Calculated properties

compound  case  method  remark  quadrupole coupling C_Q of ⁶⁷Zn [MHz]
amorphous InGaZnO4 of low density (4.75 g/cm³)  Zn atom (bonded to 4 O; 3.17 Å from the defect) at an O vacancy (charge +2; the missing O was bonded to 1 In and 3 Zn; nearest metals In at 2.0 Å, Zn at 2.0 Å, Zn at 2.3 Å, Zn at 3.1 Å and Zn at 3.2 Å)  HSE06 on r²SCAN geometries  such values missed their lab check; a learned potential made the glass  35.8